Q: What does PET-OMat-S (machine-learned potential) give for Hf₂N₂S (space group #71) (-3.6% uniaxial strain along [010])?
A: The E_strain is 13.85 meV/atom and the axial stress under uniaxial loading (tensile positive) is -7.293 GPa.

Task: estimate the vdW-DF3-opt1 result for Cu₂AlBSe₄ (space group #82) (+3% uniaxial strain along [001], other dimensions held).
Answer: E_strain 5.475 meV/atom and axial stress under uniaxial loading (tensile positive) 3.420 GPa

Task: estimate the optB88-vdW result for α-Ga₂O₃ (+3% biaxial strain in the (10-10) plane).
Answer: E_strain 17.79 meV/atom and direction-averaged in-plane stress σip (positive for tension) 8.885 GPa

Task: estimate the DFT (PBEsol) result for Au₂AsPO₈ (space group #5) (+2.4% uniaxial strain along [010]).
Answer: E_strain 0.173 meV/atom and axial stress under uniaxial loading (tensile positive) 0.158 GPa

Q: What does SOGGA11 give for Al₄PAsSb₂ (space group #160) (+2.4% shear strain between [1-100] and [11-20])?
A: The E_strain is 1.348 meV/atom and the τ_shear is 0.659 GPa.

Task: estimate the r2SCAN meta-GGA result for Zn4SeS2Te (space group Cm) (+3.6% uniaxial strain along [100], other dimensions held).
Answer: E_strain 9.867 meV/atom and axial stress under uniaxial loading (tensile positive) 3.798 GPa

Task: estimate the r2SCAN meta-GGA result for In₅As₄Sb (space group #82) (+3.6% shear strain between [001] and [110]).
Answer: E_strain 4.219 meV/atom and τ_shear 1.276 GPa

Q: What does PET-MAD-S 1.6+D3(BJ) (machine-learned potential) give for Mg₂PbSiSb₄ (space group #82) (-0.8% biaxial strain in the (001) plane)?
A: The E_strain is 0.645 meV/atom and the direction-averaged in-plane stress σip (positive for tension) is -0.401 GPa.

Q: What does HSE06 hybrid DFT give for CuIn (space group P63/mmc) (+1.5% uniaxial strain along [1-100]) (remark: doubtful: the k-mesh, or the interpolation on it, may be too coarse)?
A: The E_strain is 1.199 meV/atom and the axial stress under uniaxial loading (tensile positive) is 0.881 GPa.

Task: estimate the DFT (PBEsol) result for ilmenite CdSnO₃ (space group #148) (+1.5% uniaxial strain along [11-20], other dimensions held).
Answer: E_strain 2.323 meV/atom and axial stress under uniaxial loading (tensile positive) 3.789 GPa

Task: estimate the r2SCAN+D3(BJ) result for NaLi₂AcP₂ (space group #164) (-4.5% biaxial strain in the (0001) plane).
Answer: E_strain 35.88 meV/atom and direction-averaged in-plane stress σip (positive for tension) -6.847 GPa

Task: estimate the rVV10 result for NaH₂N (space group #113) (-0.5% biaxial strain in the (001) plane).
Answer: E_strain 0.087 meV/atom and direction-averaged in-plane stress σip (positive for tension) -0.286 GPa

Q: What does PET-OMat-S (machine-learned potential) give for argutite (GeO₂) (+2% uniaxial strain along [110])?
A: The E_strain is 4.024 meV/atom and the axial stress under uniaxial loading (tensile positive) is 6.383 GPa.

Task: estimate the HSE06 hybrid DFT result for InGa₃P₂Sb₂ (space group #6) (-4.5% uniaxial strain along [100], other dimensions held).
Answer: E_strain 23.10 meV/atom and axial stress under uniaxial loading (tensile positive) -6.615 GPa

Task: estimate the EDIP (force field) result for SiC (space group P42/mnm) (-0.8% biaxial strain in the (001) plane).
Answer: E_strain 1.641 meV/atom and direction-averaged in-plane stress σip (positive for tension) -2.860 GPa

Q: What does r2SCAN meta-GGA give for scheelite SrWO₄ (space group #88) (+1.5% uniaxial strain along [110])?
A: The E_strain is 1.010 meV/atom and the axial stress under uniaxial loading (tensile positive) is 1.453 GPa.

Task: estimate the r2SCAN meta-GGA result for Cd3SnSe4 (space group I-42m) (-2% uniaxial strain along [100]).
Answer: E_strain 0.590 meV/atom and axial stress under uniaxial loading (tensile positive) -0.291 GPa

Q: What does r2SCAN+D3(BJ)-ATM give for InGa2Al3As6 (space group P3m1) (+4.5% biaxial strain in the (0001) plane, other dimensions held)?
A: The E_strain is 48.37 meV/atom and the direction-averaged in-plane stress σip (positive for tension) is 6.628 GPa.

Task: estimate the DFT (PBEsol) result for NiAs-type BaO (space group P63/mmc) (+2% biaxial strain in the (10-10) plane).
Answer: E_strain 6.131 meV/atom and direction-averaged in-plane stress σip (positive for tension) 2.560 GPa

Task: estimate the DFT (PBEsol) result for K₄ZnSb₂ (space group #166) (+2% biaxial strain in the (10-10) plane, other dimensions held).
Answer: E_strain 3.486 meV/atom and direction-averaged in-plane stress σip (positive for tension) 0.640 GPa

Task: estimate the MACE-MPA-0 (machine-learned potential) result for TaNbAs₄ (space group #8) (-1.5% uniaxial strain along [001]).
Answer: E_strain 2.348 meV/atom and axial stress under uniaxial loading (tensile positive) -2.722 GPa

Task: estimate the r2SCAN meta-GGA result for TiSi₃C₄ (space group #38) (+2.25% uniaxial strain along [010]).
Answer: E_strain 5.273 meV/atom and axial stress under uniaxial loading (tensile positive) 6.777 GPa

Q: What does SevenNet-l3i5 (machine-learned potential) give for SrSnF6 (space group P312) (+1.8% shear strain between [11-20] and [1-100])?
A: The E_strain is 0.133 meV/atom and the τ_shear is 0.132 GPa.

Task: estimate the r2SCAN meta-GGA result for InGa₄P₅ (space group #160) (+1% uniaxial strain along [0001]).
Answer: E_strain 1.053 meV/atom and axial stress under uniaxial loading (tensile positive) 1.581 GPa

Task: estimate the SevenNet-0 (machine-learned potential) result for chalcopyrite ZnGeP₂ (space group #122) (+0.5% biaxial strain in the (110) plane).
Answer: E_strain 0.337 meV/atom and direction-averaged in-plane stress σip (positive for tension) 0.528 GPa

Q: What does DFT (PBEsol) give for InGa5B2Sb8 (space group R3m) (-1% uniaxial strain along [11-20])?
A: The E_strain is 0.722 meV/atom and the axial stress under uniaxial loading (tensile positive) is -0.880 GPa.

Task: estimate the MACE-MPA-0 (machine-learned potential) result for NaAg₂InCl₆ (space group #146) (-1.5% biaxial strain in the (0001) plane).
Answer: E_strain 1.503 meV/atom and direction-averaged in-plane stress σip (positive for tension) -0.619 GPa

Q: What does PET-MAD-S 1.6 (machine-learned potential) give for Rb₂KTlI₄ (space group #10) (+1.2% uniaxial strain along [100])?
A: The E_strain is 0.231 meV/atom and the axial stress under uniaxial loading (tensile positive) is 0.132 GPa.

Task: estimate the DFT (PBEsol) result for Cs₂BaCaZnSe₄ (space group #8) (+1% biaxial strain in the (010) plane).
Answer: E_strain 0.626 meV/atom and direction-averaged in-plane stress σip (positive for tension) 0.281 GPa

Q: What does DFT (PBEsol) give for thortveitite-type In₂Si₂O₇ (-2% uniaxial strain along [001])?
A: The E_strain is 2.142 meV/atom and the axial stress under uniaxial loading (tensile positive) is -2.795 GPa.

Task: estimate the r2SCAN+D3(BJ) result for MgSnBr6 (space group R-3) (+1.5% biaxial strain in the (0001) plane).
Answer: E_strain 1.716 meV/atom and direction-averaged in-plane stress σip (positive for tension) 0.625 GPa

Q: What does r2SCAN meta-GGA give for Ca₃CdO₄ (space group #47) (-0.5% biaxial strain in the (001) plane)?
A: The E_strain is 0.528 meV/atom and the direction-averaged in-plane stress σip (positive for tension) is -1.260 GPa.